When cleavage of the CH2FCF2–CHF2 bond in gas-phase CHF2CF2CH2F (parent molecule: 1,1,2,2,3-pentafluoropropane) is calculated with B2GP-PLYP-D3(BJ)//ωB97X-D3(BJ) (remark: not checked against measurements), the bond dissociation energy at 0 K is 3.83 eV. When the gas-phase dissociation HfCpCl2 → HfCl2 + Cp is calculated with ωB97M-V//ωB97X-D3(BJ) (remark: not checked against measurements), the bond dissociation energy at 0 K is 4.54 eV. We ran PBE0-D3(BJ)//ωB97X-D3(BJ) on the gas-phase dissociation VO(NH2) → V(NH2) + O (remark: not checked against measurements) and found that its bond dissociation energy at 0 K is 5.97 eV. We ran CCSD(T)//ωB97X-D3(BJ) on the reaction CFCl2I(g) → CCl2I(g) + F(g) (remark: not checked against measurements) and found that its bond dissociation energy at 0 K is 4.39 eV.